trigonal PbNdInCl6 in P-31c by r²SCAN+rVV10 -> nearest neighbours (Nd–Cl) 2.75 Å, nearest neighbours (Pb–Cl) 2.89 Å, nearest neighbours (In–Cl) 3.14 Å
Pb3O2Br2 in Pnma by r²SCAN+rVV10 -> gap slope with pressure -95.8 meV/GPa, calculated gap slope with log volume 2.59 eV, calculated least direct gap slope with log volume 2.44 eV, hydrostatic bulk modulus 27.0 GPa